r2SCAN+rVV10 run on ordered Hf0.5Zr0.5S2 (C2/m, #12) finished: hole density-of-states effective mass = 3.0 m_e, effective density of states in the valence band at 300 K = 1.3e+20 per cm³, energy spacing of the two uppermost valence bands = 0.02 eV
r2SCAN+rVV10 run on UTeBr (Pmmn, #59) finished: hole density-of-states effective mass = 8.3 m_e, effective density of states in the valence band at 300 K = 6e+20 per cm³, spacing between the uppermost valence band and the next one of like spin = 0.00 eV
r2SCAN+rVV10 run on C13H14CdCl2N2 (P2/c, #13) finished: hole density-of-states effective mass = 3.6 m_e, effective density of states in the valence band at 300 K = 1.7e+20 per cm³, energy spacing of the two uppermost valence bands = 0.00 eV
r2SCAN+rVV10 run on InSe3 (P1, #1) finished: hole density-of-states effective mass = 3.7 m_e, effective density of states in the valence band at 300 K = 1.8e+20 per cm³, energy spacing of the two uppermost valence bands = 0.33 eV
r2SCAN+rVV10 run on Tl2TeF (C2/m, #12) finished: hole density-of-states effective mass = 1.0 m_e, effective density of states in the valence band at 300 K = 2.6e+19 per cm³, energy spacing of the two uppermost valence bands = 0.25 eV
r2SCAN+rVV10 run on Tl2TiS3 (P21/m, #11) finished: hole density-of-states effective mass = 1.1 m_e, effective density of states in the valence band at 300 K = 2.8e+19 per cm³, energy spacing of the two uppermost valence bands = 0.39 eV
r2SCAN+rVV10 run on C6H14Ge3N2O6 (P21212, #18) finished: hole density-of-states effective mass = 9.2 m_e, effective density of states in the valence band at 300 K = 7e+20 per cm³, energy spacing of the two uppermost valence bands = 0.00 eV
r2SCAN+rVV10 run on stibioclaudetite (SbAsO3) finished: hole density-of-states effective mass = 6.1 m_e, effective density of states in the valence band at 300 K = 3.7e+20 per cm³, energy spacing of the two uppermost valence bands = 0.00 eV
r2SCAN+rVV10 run on C13H12Cl2N4OPb (P-1, #2) finished: hole density-of-states effective mass = 5.4 m_e, effective density of states in the valence band at 300 K = 3.1e+20 per cm³, energy spacing of the two uppermost valence bands = 0.02 eV
r2SCAN+rVV10 run on AuSeO3 (P-1, #2) finished: hole density-of-states effective mass = 2.1 m_e, effective density of states in the valence band at 300 K = 7.6e+19 per cm³, energy spacing of the two uppermost valence bands = 0.89 eV
r2SCAN+U+rVV10 run on MgCoCl4 (P2/m, #10) finished: hole density-of-states effective mass = 3.4 m_e, effective density of states in the valence band at 300 K = 1.6e+20 per cm³, spacing between the uppermost valence band and the next one of like spin = 0.10 eV
r2SCAN+U+rVV10 run on Co(O2)F2 (P2/c, #13) finished: hole density-of-states effective mass = 31 m_e, effective density of states in the valence band at 300 K = 4.2e+21 per cm³, spacing between the uppermost valence band and the next one of like spin = 0.00 eV
r2SCAN+rVV10 run on CuP4S3Br (P-1, #2) finished: hole density-of-states effective mass = 2.6 m_e, effective density of states in the valence band at 300 K = 1.1e+20 per cm³, energy spacing of the two uppermost valence bands = 0.03 eV
r2SCAN+rVV10 run on LiAgCl4 (C2/c, #15) finished: hole density-of-states effective mass = 3.4 m_e, effective density of states in the valence band at 300 K = 1.6e+20 per cm³, energy spacing of the two uppermost valence bands = 0.00 eV
r2SCAN+U+rVV10 run on In2VBr5 (Fmm2, #42) finished: hole density-of-states effective mass = 2.3 m_e, effective density of states in the valence band at 300 K = 8.8e+19 per cm³, spacing between the uppermost valence band and the next one of like spin = 0.02 eV
r2SCAN+rVV10 run on C6H13N3O11P2Zn2 (P-1, #2) finished: hole density-of-states effective mass = 14 m_e, effective density of states in the valence band at 300 K = 1.3e+21 per cm³, energy spacing of the two uppermost valence bands = 0.00 eV
r2SCAN+rVV10 run on C4H6CdClN2O4P (P-1, #2) finished: hole density-of-states effective mass = 4.2 m_e, effective density of states in the valence band at 300 K = 2.2e+20 per cm³, energy spacing of the two uppermost valence bands = 0.01 eV
r2SCAN+U+rVV10 run on MgNi2Cl6 (C2/m, #12) finished: hole density-of-states effective mass = 5.4 m_e, effective density of states in the valence band at 300 K = 3.1e+20 per cm³, spacing between the uppermost valence band and the next one of like spin = 0.03 eV
r2SCAN+rVV10 run on Nb2Te6I (P21/c, #14) finished: hole density-of-states effective mass = 3.3 m_e, effective density of states in the valence band at 300 K = 1.5e+20 per cm³, energy spacing of the two uppermost valence bands = 0.00 eV
r2SCAN+rVV10 run on LiAgGaBr5 (C2/c, #15) finished: hole density-of-states effective mass = 6.0 m_e, effective density of states in the valence band at 300 K = 3.7e+20 per cm³, energy spacing of the two uppermost valence bands = 0.00 eV
r2SCAN+rVV10 run on PbPtO4 (C2/m, #12) finished: hole density-of-states effective mass = 3.1 m_e, effective density of states in the valence band at 300 K = 1.4e+20 per cm³, energy spacing of the two uppermost valence bands = 0.35 eV
r2SCAN+U+rVV10 run on LiNiCl4 (P-1) finished: hole density-of-states effective mass = 3.5 m_e, effective density of states in the valence band at 300 K = 1.7e+20 per cm³, spacing between the uppermost valence band and the next one of like spin = 0.06 eV
r2SCAN+rVV10 run on TlGeF3 (P21/m, #11) finished: hole density-of-states effective mass = 1.4 m_e, effective density of states in the valence band at 300 K = 4e+19 per cm³, energy spacing of the two uppermost valence bands = 0.79 eV
r2SCAN+rVV10 run on LiI·2H2O (P-1) finished: hole density-of-states effective mass = 9.8 m_e, effective density of states in the valence band at 300 K = 7.7e+20 per cm³, energy spacing of the two uppermost valence bands = 0.03 eV
r2SCAN+rVV10 run on Nd(NH2SO3)3·2H2O (P-1, #2) finished: hole density-of-states effective mass = 13 m_e, effective density of states in the valence band at 300 K = 1.2e+21 per cm³, energy spacing of the two uppermost valence bands = 0.01 eV
r2SCAN+rVV10 run on Yb(IO3)3·2H2O (P-1, #2) finished: hole density-of-states effective mass = 7.5 m_e, effective density of states in the valence band at 300 K = 5.1e+20 per cm³, spacing between the uppermost valence band and the next one of like spin = 0.01 eV, E_VBM − E_VBM(opposite spin) = 0.06 eV
r2SCAN+rVV10 run on HgGe2Br4 (Cm) finished: hole density-of-states effective mass = 4.2 m_e, effective density of states in the valence band at 300 K = 2.2e+20 per cm³, energy spacing of the two uppermost valence bands = 1.02 eV
r2SCAN+rVV10 run on Pt(NO3)2 (P21/c, #14) finished: hole density-of-states effective mass = 6.0 m_e, effective density of states in the valence band at 300 K = 3.7e+20 per cm³, energy spacing of the two uppermost valence bands = 0.07 eV
r2SCAN+rVV10 run on SiAs (Cmc21, #36) finished: hole density-of-states effective mass = 1.9 m_e, effective density of states in the valence band at 300 K = 6.6e+19 per cm³, energy spacing of the two uppermost valence bands = 0.06 eV
r2SCAN+rVV10 run on C14H14CoN8O2 (P21/c) finished: hole density-of-states effective mass = 3.7 m_e, effective density of states in the valence band at 300 K = 1.8e+20 per cm³, spacing between the uppermost valence band and the next one of like spin = 0.16 eV
r2SCAN+rVV10 run on CeS3 (P21/m, #11) finished: hole density-of-states effective mass = 6.0 m_e, effective density of states in the valence band at 300 K = 3.6e+20 per cm³, energy spacing of the two uppermost valence bands = 0.01 eV
r2SCAN+rVV10 run on CuSO3 (C2/m, #12) finished: hole density-of-states effective mass = 4.1 m_e, effective density of states in the valence band at 300 K = 2.1e+20 per cm³, spacing between the uppermost valence band and the next one of like spin = 0.31 eV